Simulation summary

According to G0W0@ωB97X-D3(BJ)//ωB97X-D3(BJ), gaseous AsH2(iPr) (name: isopropylarsine) (remark: not checked against measurements) has an E_B of occupied level 11 (numbered from the HOMO, degenerate levels grouped) of 20.5 eV, an E_B of occupied level 12 (numbered from the HOMO, degenerate levels grouped) of 22.5 eV and an E_B of occupied level 13 (numbered from the HOMO, degenerate levels grouped) of 25.1 eV. According to G0W0@ωB97X-D3(BJ)//ωB97X-D3(BJ), gaseous iPrOH (name: isopropanol) (remark: not checked against measurements) has an E_B of occupied level 11 (numbered from the HOMO, degenerate levels grouped) of 22.7 eV, an E_B of occupied level 12 (numbered from the HOMO, degenerate levels grouped) of 24.9 eV and an E_B of occupied level 13 (numbered from the HOMO, degenerate levels grouped) of 31.7 eV. At the G0W0@ωB97X-D3(BJ)//ωB97X-D3(BJ) level, gaseous SiCl2I2 (name: dichlorodiiodosilane) (remark: not checked against measurements) shows an E_B of occupied level 11 (numbered from the HOMO, degenerate levels grouped) of 21.5 eV, an E_B of occupied level 12 (numbered from the HOMO, degenerate levels grouped) of 22.3 eV, an E_B of occupied level 13 (numbered from the HOMO, degenerate levels grouped) of 25.6 eV and an E_B of occupied level 14 (numbered from the HOMO, degenerate levels grouped) of 26.4 eV.